Computed values

Q: What does r2SCAN give for the HfZr4N5 (310) surface (I4/m, No. 87) (outermost layer HfZr4N5, subsurface HfZr4N5)?
A: The electron work function is 2.15 eV.

Task: estimate the r2SCAN result for the Sc4Ru3Al (10-11) surface (R-3m, No. 166) (outermost layer half a layer of Al, subsurface Sc).
Answer: electron work function 3.51 eV

Q: What does r2SCAN give for the weberite-type Ag2Te2O7 (110) surface (outermost layer half a layer of O, subsurface O and 2 O)?
A: The electron work function is 6.51 eV.

Q: What does r2SCAN give for the (110) surface of Mg3Mo2Al18 (Fd-3m) (ending in 3 Al over 2 Al)?
A: The electron work function is 4.17 eV.

Task: estimate the r2SCAN result for the (103) surface of Ho2SbO2 (I4/mmm) (ending in O over Ho2Sb).
Answer: electron work function 3.82 eV

Q: What does r2SCAN give for the Sr4AgZn3 (001) surface (Pmm2, No. 25) (outermost layer Sr, subsurface Zn and Ag)?
A: The electron work function is 2.48 eV.

Q: What does r2SCAN give for the La4Os6O19 (110) surface (I23, No. 197) (outermost layer Os, subsurface O)?
A: The electron work function is 4.58 eV.

Task: estimate the r2SCAN result for the (101) surface of Ca2Pt2Ag (Immm) (ending in half a plane of Ag over Ca).
Answer: electron work function 3.07 eV

Q: What does r2SCAN give for the ditungsten boride (110) surface (I4/mcm, No. 140) (outermost layer 2 W, subsurface W)?
A: The electron work function is 5.01 eV.

Task: estimate the r2SCAN result for the MnIr4 (110) surface (I4/m, No. 87) (outermost layer Mn, subsurface Ir).
Answer: electron work function 4.00 eV

Q: What does r2SCAN give for the Zr2Ru3Sb2 (10-11) surface (R3m, No. 160) (outermost layer half a layer of Sb, subsurface Zr)?
A: The electron work function is 3.60 eV.

Task: estimate the r2SCAN result for the K2NiF4-type Sr2FeO4 (001) surface (outermost layer O, subsurface Sr).
Answer: electron work function 2.54 eV

Task: estimate the r2SCAN result for the (101) surface of CaAuGa6 (P4/mmm) (ending in half a plane of Ca over Ga).
Answer: electron work function 3.73 eV

Task: estimate the r2SCAN result for the (110) surface of Sr2Pt2In (C2/c) (ending in 2 Sr over Pt).
Answer: electron work function 2.59 eV

Task: estimate the r2SCAN result for the Cr3B2 (201) surface (P4/mbm, No. 127) (outermost layer B, subsurface Cr).
Answer: electron work function 4.92 eV

Q: What does r2SCAN give for the MnCo3Ga2 (110) surface (Cmmm, No. 65) (outermost layer Mn, subsurface Co)?
A: The electron work function is 3.81 eV.